First-principles data

amorphous In-Ga oxide (In:Ga = 1:2), In atom (neighbours O at 2.15, 2.24, 2.25, 2.26 and 2.33 Å; H at 1.77 Å; nearest metal Ga at 3.29 Å; 1.77 Å from the defect) at interstitial H (charge -1; as H on metal; nearest metals In at 1.8 Å, Ga at 2.3 Å, Ga at 2.5 Å, In at 3.0 Å and In at 3.1 Å) by HSE06 on r2SCAN geometries (remark: such values missed their lab check, which had only other elements; a learned potential made the glass; usually not the lowest form at this charge; the sign means little, as η is near 1) => ¹¹⁵In C_Q 275 MHz, ηQ 0.96
Si(110) slab with H atoms on the remaining surface sites, band of the Si-H stretch of SiH bonded to three Si (one mode per cell) beside the reacting site before the step H2O(g) → OH* + H* (at two bonded surface atoms (bare Si and bare Si)), A_cell = 1.3 nm² by PBEsol => average length of the bonds undergoing the stretching vibration 1.509 Å